Calculated properties

YMg<sub>3</sub>Ga<sub>2</sub> in Immm, No. 71 was studied in r2SCAN, where its calculated VBM–CBM gap equals 0.00 eV.

Within HSE06, SeO<sub>2</sub> in P4<sub>2</sub>/mbc, No. 135 is found to have a calculated VBM–CBM gap of 5.07 eV.

Within HSE06, perovskite SrHfS3 in Pnma is found to have a calculated VBM–CBM gap of 2.32 eV.

Within HSE06, pyrochlore Y2Hf2O7 in Fd-3m is found to have a calculated VBM–CBM gap of 4.80 eV.

ordered PbTe<sub>0.8</sub>Se<sub>0.2</sub> in I4/mmm, No. 139 was studied in r2SCAN+rVV10, where its calculated VBM–CBM gap equals 0.71 eV.

Within DD-r2SCANH, LiN<sub>3</sub> in C2/m, No. 12 is found to have a calculated VBM–CBM gap of 6.84 eV.

Within GW (G₀W₀@r2SCAN), AlPO<sub>4</sub> in P6<sub>2</sub>22, No. 180 is found to have a calculated VBM–CBM gap of 9.46 eV. As measured, AlPO4 (phase not stated) has an optical gap of 8.1 eV.

delta′-Ti<sub>2</sub>N was studied in r2SCAN, where its calculated VBM–CBM gap equals 0.00 eV.

Within DD-r2SCANH with spin-orbit coupling, chalcopyrite AgAlTe<sub>2</sub> is found to have a calculated VBM–CBM gap of 2.19 eV. Measurements on it find a band gap of 2.27 eV.

chalcopyrite BeSnAs<sub>2</sub> was studied in r2SCAN+rVV10, where its calculated VBM–CBM gap equals 0.94 eV.

Within r2SCAN, TiCuSiAs in P4/nmm, No. 129 is found to have a calculated VBM–CBM gap of 0.00 eV.

Within HSE06, ordered In<sub>0.5</sub>Ga<sub>0.5</sub>AlO<sub>3</sub> in C2/c, No. 15 is found to have a calculated VBM–CBM gap of 3.54 eV.